compound  system  theory  remark  Hf 4f7/2 core-level binding energy (CLBE, from the surface's pre-adsorption vacuum level, aligned to one measured peak) [eV]
bare monoclinic HfO2(001)  surface Hf atom (bonded to 4 O, and to Cl of the adsorbate; 0.5 Å below the adsorbate-free surface's top heavy atom) beside reacted MoO2Cl2 (split into ClMoO2 (on Hf and O) and Cl (on Hf)), coverage 0.95 per nm²  PBEsol ΔSCF on r2SCAN+rVV10 geometries  its lab check passed, but had no case like this; the surface is metastable, as it has a lower form; its calibration, in a metal, may not carry over; other products may be lower; less sure for a transition metal in a compound  21.94